First-principles data

Crystal  Case  Theory  Remark  Quadrupole coupling C_Q of ⁶⁷Zn [MHz]
a-InGaZnO$_{4}$ obtained at a quenching rate of 3 K ps⁻¹  Zn atom (bonded to 4 O at 1.89 to 2.04 Å), defect-free, melt-quenched sample 5  LAK on r2SCAN geometries  such values missed their lab check; a learned potential made the glass  18.0